Simulation summary

reaction Ru(dmpd)* + O* → Ru(CH3C(CH)CHC(CH2)CH3)* + OH* on Ru(0001), dmpd: 2,4-dimethylpentadienyl | harmonic transition-state theory on rev-vdW-DF2 (remark: this method missed its lab check on barriers) | 200 °C forward rate constant per site at unit coverages, log10(k/s⁻¹) -5.3 | 300 °C forward rate constant per site at unit coverages, log10(k/s⁻¹) -2.0 | 400 °C forward rate constant per site at unit coverages, log10(k/s⁻¹) 0.4 | lg(k_rev/s⁻¹) at 300 °C, site-normalised, unit coverages 0.5